Simulation summary

Task: estimate the PET-OMat-S (machine-learned potential) result for the Mn-Fe-Pt-Pd compound MnFe3PtPd (space group Pmm2, No. 25) (remark: doubtful: the cell is unstable against strain in DFT).
Answer: arithmetic mean of the Voigt and Reuss shear moduli 90.41 GPa, Young's modulus (Voigt–Reuss–Hill average) 242.4 GPa, Poisson's ratio from the Hill-averaged bulk and shear moduli 0.341, longitudinal sound velocity vl (polycrystalline) 5.730 km/s, transverse acoustic velocity vT in polycrystalline form 2.816 km/s and elastic Debye temperature θD 403.3 K

Task: estimate the PET-OMat-S (machine-learned potential) result for Al substituting for Fe (next to 8 Fe) in Fe3Ir (space group Fm-3m) (1 in 24).
Answer: ΔE_sub -0.60 eV

Q: What does HSE06 give for GaAl2AsSb2(1 0 0) surface (space group I-4m2, No. 119) (6.4 Å thick film)?
A: The electron affinity χ is 4.72 eV.

Task: estimate the BEEF-vdW result for LaScNi4 (space group P6/mmm).
Answer: V/N 17.3 Å³/atom

Task: estimate the LDA result for the (1 1 0) face of ruthenium tungsten oxide (RuWO5) (space group Pmma, No. 51) (4.0 Å thick film) (remark: doubtful).
Answer: work function φ 5.50 eV

Q: What does SOGGA give for the (100) surface of Na3AuO2 (space group P42/mnm) (9.7 Å film)?
A: The calculated direct band gap is 1.538 eV.

Task: estimate the HISS result for a 2D sheet of zirconium tin sulfide (ZrSn4S10) (space group C2/m, No. 12) (2L).
Answer: calculated VBM–CBM gap 2.18 eV

Q: What does optB88-vdW give for the (1 0 1) face of La-Sc-In compound LaSc2In3 (space group P4/mmm, No. 123) (10.3 Å thick film) (remark: doubtful: it includes the strain energy of another functional's geometry)?
A: The surface energy per unit area is 1.16 J/m^2.

Q: What does r²SCAN give for Sc3C2 (space group P-3m1)?
A: The cell parameter a is 3.366 Å and the lattice parameter c is 8.479 Å.

Task: estimate the HSE06 result for the (1 0 0) face of thallium indium selenide (TlInSe) (space group C2/m, No. 12) (5.4 Å thick film).
Answer: electron affinity χ 3.08 eV

Task: estimate the r²SCAN result for the (10-10) face of Pd-Au-Zn compound Pd2AuZn6 (space group P-62m, No. 189) (12.7 Å thick film).
Answer: average nearest-neighbor distance 2.603 Å, geometric slab thickness excluding atomic radii 11.25 Å and shortest nearest-neighbor distance 2.540 Å

Task: estimate the ωB97X result for barium palladium selenide (BaPdSe2) (space group Cmcm, No. 63).
Answer: calculated VBM–CBM gap 5.11 eV

Q: What does LDA give for the (1 1 0) face of Ru-Pt compound Ru5Pt4 (space group I4/mmm, No. 139) (11.5 Å thick film)?
A: The DOS near EF (about ±0.2 eV) is 1.030 states/eV per atom.

Task: estimate the B3LYP result for a neutral Hg self-interstitial in ordered Cd0.625Hg0.375S0.5Se0.5 (space group R3m, No. 160) (48-atom supercell).
Answer: calculated max. energy gap near EF 0.946 eV and calculated energy gap between occupied and unoccupied states 0.946 eV

Task: estimate the PBEsol result for the (0001) face of Co-Ni-Al compound CoNi2Al4 (space group R-3m, No. 166) (12.9 Å thick film).
Answer: work function φ 4.32 eV

Task: estimate the HSE06 result for tungsten niobium vanadium carbide (WNbV2C3) (space group Cm, No. 8).
Answer: calculated VBM–CBM gap 0.00 eV